DFT results

According to r²SCAN, AgAlSiS4 (I-4) has a band center of the strongest IR absorption of 434 cm⁻¹, an absolute infrared intensity of the most intense band of 981 km/mol, a total IR intensity of 2973 km/mol and a highest polar LO phonon frequency of 560 cm⁻¹.
According to r²SCAN, SrAg2GeS4 (I222) has a band center of the strongest IR absorption of 388 cm⁻¹, an absolute infrared intensity of the most intense band of 329 km/mol, a total IR intensity of 2051 km/mol and a highest polar LO phonon frequency of 408 cm⁻¹.
According to r2SCAN+U and HSE06, Co2(OH)3Br (C2/m) has a band center of the strongest IR absorption of 3698 cm⁻¹, an absolute infrared intensity of the most intense band of 1025 km/mol, a total IR intensity of 4439 km/mol and a highest polar LO phonon frequency of 3718 cm⁻¹.
At the r2SCAN+U and HSE06 level, the magnesium zinc nickel oxide Mg14ZnNiO16 (P4/mmm) shows a band center of the strongest IR absorption of 401 cm⁻¹, an absolute infrared intensity of the most intense band of 9279 km/mol, a total IR intensity of 19061 km/mol and a highest polar LO phonon frequency of 707 cm⁻¹.
At the r²SCAN level, ZrAsO4 (Cm) shows a band center of the strongest IR absorption of 712 cm⁻¹, an absolute infrared intensity of the most intense band of 1505 km/mol, a total IR intensity of 6669 km/mol and a highest polar LO phonon frequency of 990 cm⁻¹.
At the r2SCAN+rVV10 and r2SCAN level, the potassium sodium aluminum phosphide K2NaAlP2 (Ibam) shows a band center of the strongest IR absorption of 319 cm⁻¹, an absolute infrared intensity of the most intense band of 955 km/mol, a total IR intensity of 2021 km/mol and a highest polar LO phonon frequency of 402 cm⁻¹.
At the r²SCAN level, calcium borohydride borate (Cmc21) shows a band center of the strongest IR absorption of 1277 cm⁻¹, an absolute infrared intensity of the most intense band of 1054 km/mol, a total IR intensity of 9798 km/mol and a highest polar LO phonon frequency of 2496 cm⁻¹.
At the r²SCAN level, SrAg2SiSeS3 (P1) shows a band center of the strongest IR absorption of 501 cm⁻¹, an absolute infrared intensity of the most intense band of 568 km/mol, a total IR intensity of 2426 km/mol and a highest polar LO phonon frequency of 536 cm⁻¹.
According to r²SCAN, Th2N2Se (P-3m1) has a band center of the strongest IR absorption of 352 cm⁻¹, an absolute infrared intensity of the most intense band of 4981 km/mol, a total IR intensity of 7534 km/mol and a highest polar LO phonon frequency of 610 cm⁻¹.
According to r²SCAN, KTaB2O6 (Pmn21) has a band center of the strongest IR absorption of 1329 cm⁻¹, an absolute infrared intensity of the most intense band of 3318 km/mol, a total IR intensity of 13092 km/mol and a highest polar LO phonon frequency of 1536 cm⁻¹.
At the r2SCAN+U and HSE06 level, the silver nickel indium fluoride AgNiInF6 (P-31c) shows a band center of the strongest IR absorption of 369 cm⁻¹, an absolute infrared intensity of the most intense band of 803 km/mol, a total IR intensity of 1681 km/mol and a highest polar LO phonon frequency of 501 cm⁻¹.
According to r2SCAN and HSE06, the copper zinc platinum oxide CuZnPtO4 (Imma) has a band center of the strongest IR absorption of 546 cm⁻¹, an absolute infrared intensity of the most intense band of 943 km/mol, a total IR intensity of 3025 km/mol and a highest polar LO phonon frequency of 668 cm⁻¹.
According to r2SCAN+rVV10 and r2SCAN, the barium bismuth oxide BaBi2O4 (C2/m) has a band center of the strongest IR absorption of 187 cm⁻¹, an absolute infrared intensity of the most intense band of 2796 km/mol, a total IR intensity of 5676 km/mol and a highest polar LO phonon frequency of 673 cm⁻¹.
According to r²SCAN, YPS (Pnma) has a band center of the strongest IR absorption of 250 cm⁻¹, an absolute infrared intensity of the most intense band of 356 km/mol, a total IR intensity of 1176 km/mol and a highest polar LO phonon frequency of 393 cm⁻¹.
According to r2SCAN+rVV10 and r2SCAN, stibioclaudetite (SbAsO3) (P21/c) has a band center of the strongest IR absorption of 611 cm⁻¹, an absolute infrared intensity of the most intense band of 916 km/mol, a total IR intensity of 3993 km/mol and a highest polar LO phonon frequency of 811 cm⁻¹.
According to r²SCAN, the yttrium rhodium oxide YRhO3 (Pnma) has a band center of the strongest IR absorption of 576 cm⁻¹, an absolute infrared intensity of the most intense band of 567 km/mol, a total IR intensity of 3283 km/mol and a highest polar LO phonon frequency of 655 cm⁻¹.
At the r2SCAN and HSE06 level, the sodium lithium ytterbium fluoride NaLiYb2F8 (Cmcm) shows a band center of the strongest IR absorption of 322 cm⁻¹, an absolute infrared intensity of the most intense band of 304 km/mol, a total IR intensity of 3127 km/mol and a highest polar LO phonon frequency of 598 cm⁻¹.
At the PBEsol+U level, In2Ru2O7 (Fd-3m) shows a band center of the strongest IR absorption of 615 cm⁻¹, an absolute infrared intensity of the most intense band of 5416 km/mol, a total IR intensity of 10964 km/mol and a highest polar LO phonon frequency of 707 cm⁻¹.
At the r²SCAN level, orthorhombic lanthanum gallate (Pnma) shows a band center of the strongest IR absorption of 280 cm⁻¹, an absolute infrared intensity of the most intense band of 644 km/mol, a total IR intensity of 4430 km/mol and a highest polar LO phonon frequency of 656 cm⁻¹.
At the r²SCAN level, trigonal K3NaCr2O8 shows a band center of the strongest IR absorption of 914 cm⁻¹, an absolute infrared intensity of the most intense band of 2639 km/mol, a total IR intensity of 5083 km/mol and a highest polar LO phonon frequency of 1030 cm⁻¹.
According to r2SCAN+rVV10 and r2SCAN, minyulite (KAl2(PO4)2F·4H2O) has a band center of the strongest IR absorption of 3330 cm⁻¹, an absolute infrared intensity of the most intense band of 3529 km/mol, a total IR intensity of 24405 km/mol and a highest polar LO phonon frequency of 3444 cm⁻¹.
According to r2SCAN+U, the zinc tungsten oxide Zn2WO4 (C2/c) has a band center of the strongest IR absorption of 607 cm⁻¹, an absolute infrared intensity of the most intense band of 2057 km/mol, a total IR intensity of 6985 km/mol and a highest polar LO phonon frequency of 878 cm⁻¹.
At the r²SCAN level, the zinc chromium nitride Zn3CrN4 (Pmn21) shows a band center of the strongest IR absorption of 737 cm⁻¹, an absolute infrared intensity of the most intense band of 2783 km/mol, a total IR intensity of 10133 km/mol and a highest polar LO phonon frequency of 864 cm⁻¹.
According to r²SCAN, Li3Sc(BO3)2 (P21/c) has a band center of the strongest IR absorption of 1258 cm⁻¹, an absolute infrared intensity of the most intense band of 2403 km/mol, a total IR intensity of 10345 km/mol and a highest polar LO phonon frequency of 1413 cm⁻¹.